r²SCAN predicts that Mg2PdSn intermetallic (space group P6_3/mmc) has a unscreened plasma energy of free electrons of 4.74 eV, a least unscreened plasma energy over polarisations of 2.81 eV, a lowest plasmon of 13.28 eV, a plasmonic quality −ε1/ε2 at 633 nm of 0.07, a sunlight absorbed by an opaque piece of 41 % and a daylight through a 10 nm film of 20 %.
r²SCAN gives VCrRuGa (space group F-43m) a unscreened plasma energy of free electrons of 3.36 eV, a lowest plasmon of 19.39 eV, a sunlight absorbed by an opaque piece of 48 %, a daylight through a 10 nm film of 18 % and a mean interband ε2 from 800 to 2500 nm of 18.
r²SCAN gives RhIr intermetallic (space group C2/m) a unscreened plasma energy of free electrons of 7.79 eV, a least unscreened plasma energy over polarisations of 7.34 eV, a plasmonic quality −ε1/ε2 at 633 nm of 0.41, a sunlight absorbed by an opaque piece of 23 %, a daylight through a 10 nm film of 9 % and a width of hyperbolic range of 0.00 eV.
r²SCAN gives YNiAl (space group P-62m) a unscreened plasma energy of free electrons of 4.04 eV, a least unscreened plasma energy over polarisations of 3.32 eV, a lowest plasmon of 14.83 eV, a sunlight absorbed by an opaque piece of 41 %, a daylight through a 10 nm film of 22 % and a width of hyperbolic range of 0.00 eV.